Simulation summary

With r2SCAN meta-GGA, we obtain for Sn3AuSr3 [C2/m, No. 12] a density ρ of 6.21 g/cm^3, an energy above the lowest-energy combination of other phases of 12 meV per atom, a cohesive energy (E_coh) of 3.45 eV atom⁻¹ and a density of states at the Fermi level of 0.28 per eV per atom. With Boltzmann equation in r2SCAN, we obtain for VCuK2Se2S2 [C2, No. 5] (temperature: 300) an isotropic average of the lattice thermal conductivity at 300 K at the r2SCAN level of 0.57 W/(m·K), a lowest directional κ_L at 300 K (r2SCAN, phonon BTE) of 0.35 W/(m·K), a max/min LTC anisotropy at 300 K (DFT-r2SCAN + BTE) of 2.64, a mean phonon Γ/ω at 300 K (r2SCAN BTE) of 6.78 % and an off-diagonal fraction κ_OD/κ_L at 300 K (BTE, r2SCAN) of 22.64 %. With r2SCAN+D4, we obtain for Al4Zr2C5(0001) [R-3m, No. 166] a vacuum work function of 4.25 eV. Calculations on In2Ag [Fm-3m, No. 225] with r2SCAN meta-GGA yield a density ρ of 7.73 g/cm^3, an energy above the lowest-energy combination of other phases of -20 meV per atom, a cohesive energy (E_coh) of 2.62 eV atom⁻¹ and a density of states at the Fermi level of 0.34 per eV per atom. Calculations on InGaAl2Bi3As [Cm] with r2SCAN meta-GGA yield a density ρ of 6.30 g/cm^3, an energy above the lowest-energy combination of other phases of 64 meV per atom, a cohesive energy (E_coh) of 2.89 eV atom⁻¹ and a density of states at the Fermi level of 0.00 per eV per atom. Calculations on LiAlCr4O8 [F-43m] with r2SCAN+U yield a shear modulus of 87 GPa and a Young's modulus E of 226 GPa. With r2SCAN with the coupling to phonons, we obtain for Sc3O2S2 [R-3m, No. 166] (spin-orbit: if heavy) an electronic heat capacity coefficient calculated with r2SCAN, after any correction for spin-orbit interaction of 15.71 mJ/(mol K²). Calculations on Lu4Li3Na3O9 [Cm, No. 8] with HSE06 hybrid DFT yield an ε_inf of 3.11, a lowest optical phonon frequency at Γ of 40 cm⁻¹ and an ω_max(Γ) with LO–TO splitting of 749 cm⁻¹. Calculations on MoLiOCl2F3 [P-1, No. 2] with r2SCAN+rVV10 yield a ΔE_f of -2.28 eV atom⁻¹. With DFT (PBEsol), we obtain for Fe2ThSi2 [I4/mmm, No. 139] a net magnetic moment μ of 0.00 μ_B/atom. With r2SCAN+rVV10, we obtain for TlCs2As7 [P212121, No. 19] a V/N of 33.8 Å³ per atom. Calculations on AlSi2S [P-3m1, No. 164] with r2SCAN+D4 yield a net magnetic moment μ of 0.00 μ_B/atom.